compound	symmetry	system	method	result
BaAg₂As₂	I4/mmm	neutral Ba vacancy (V_Ba), 25-atom cell	PBE+D3(BJ)	density of states within about 0.4 eV of the Fermi energy 0.284 states/eV per atom
(11-20) ordered Ge₀.₂₅Si₀.₇₅ surface	P3m1	7.7 Å film, hydrogen-capped	HSE06	calculated band gap 2.34 eV
NiZnSn₂	P-3m1	Ag atom occupying a Zn lattice site (Ag_Zn), under -2% of biaxial strain in the (0001) plane, 25% Ag	PBE	a 4.156 angstrom; unit cell dimension c 5.246 angstrom; ⟨dNN⟩ (dopant site, 8-fold coordination) 2.816 angstrom; volume change per atom 2.053 %
Pb₃ZrTi₂O₉	P4mm	Sb atom occupying a Pb lattice site (Sb_Pb) (site 3 of 3), 1 in 6	PET-OMat-S (machine-learned potential)	substitution energy 1.15 eV